niobium disilicide (NbSi2) (P6_222, no. 180), V_Nb–H complex, H with 2 Si and 1 Nb neighbors / r2SCAN meta-GGA / q_Bader(H): -0.54 e / H Bader volume: 5.2 Å³
H_O (one H on an O site) in amorphous In-Si-Zn oxide with In:Si:Zn = 3:1:2, in charge state 0, with hydrogen bound to three indium atoms (1.99, 2.00, 2.08 Å) and 2.58 Å from the nearest oxygen / r2SCAN meta-GGA (remark: a learned potential made the glass) / Bader atomic charge of H: -0.48 e